r²SCAN gives the neutral point defect In$_\text{i}$ in In$_5$NP$_2$As$_2$ (Cm) (30-atom host supercell) a greatest distance moved by any host atom of 3.026 angstrom.
MS-PBEl gives the (010) surface of Sc3NiZn2 (Cmmm) (13.7 Å film) (remark: doubtful) a density of states within about 0.2 eV of the Fermi energy of 0.744 states/eV per atom.
r²SCAN predicts that Au3Ag4 (C2/m) has an atomic volume of 17.8 Å³ per atom.
HSE06 gives KFeCl$_4$(001) surface (P2$_1$/c) (thickness t = 9.7 Å) an average nearest-neighbour interatomic distance of 2.382 angstrom, a vertical distance between the film's topmost and bottommost nuclei of 8.844 angstrom and a minimum distance between any two atoms of 2.187 angstrom.
r²SCAN+rVV10 gives manganese carbonate (P2/c) (remark: not the ground state) a magnetic moment of 1.00 μB per atom.
r²SCAN predicts that MgAgPdAl$_2$ (P$\bar{1}$) has a ρ$_{calc}$ of 5.840 g/cc, an average nearest-neighbour interatomic distance of 2.629 angstrom, a unit-cell parameter a of 5.279 angstrom, a cell length b of 5.289 angstrom, a c of 6.866 angstrom and an avg. distance from Ag to its 11 NNs of 2.848 angstrom.
r²SCAN predicts that YPt$_2$Cu(100) surface (I4/mmm) (thickness t = 4.1 Å) has a density of states within about 0.2 eV of the Fermi energy of 0.481 states/eV per atom.
HSE06 predicts that Ag$_2$Cu (Fmmm) has a density of states within about 0.2 eV of the Fermi energy of 0.240 states/eV per atom.
HSE06 gives the point defect Na$_\text{Mo}$ (site 2 of 2) in α-NiMoO$_4$ (1 of 4 replaced) a substitutional energy of 10.35 eV.
HSE06 gives the neutral point defect Sb$_\text{Ti}$ in TiV$_5$Sb$_2$ (P$\bar{4}$m2) (32-atom host supercell) a density of states within about 0.4 eV of the Fermi energy of 0.510 states/eV per atom.
PBEsol predicts that MgHgS$_2$(010) surface (Cm) (thickness t = 7.6 Å) has an electron affinity (EA) of 4.28 eV.
r²SCAN+D3(BJ) gives IrPt3 (Pm-3m) a density of states within about 0.2 eV of the Fermi energy of 1.373 states/eV per atom and an average Fermi velocity of 4.031 10⁵ m/s.
BEEF-vdW predicts that the neutral point defect V$_\text{La}$ in La$_3$FeAl$_3$Si$_2$ (P31m) (27-atom simulation cell, with respect to the elemental phases) (remark: doubtful: it includes the strain energy of another functional's geometry) has a ΔE$_f$ of 3.62 eV.
PBEsol gives ZnNbF6 (P312) an atomic volume of 12.9 Å³ per atom.
HSE06 predicts that the neutral point defect V$_\text{Hg}$ (next to 4 S) in Hg$_3$Zn$_5$S$_4$Te$_4$ (Pm) (32-atom simulation cell, with respect to the elemental phases) (remark: doubtful: it includes the strain energy of another functional's geometry) has a ΔE$_f$ of 2.52 eV.
HSE06+D3(BJ) predicts that a 2D form of ThOHCl (R$\bar{3}$m) (1 ML) has an electron affinity (EA) of 3.25 eV.